Cd4 S1 Se4 Zn1 (Imm2) by r²SCAN → lowest optical-branch frequency at the BZ center (negative for an imaginary mode) 34.37 cm^-1
ScIn3Te6 (R3) by GGA-PBEsol → lowest optical-branch frequency at the BZ center (negative for an imaginary mode) 37.74 cm^-1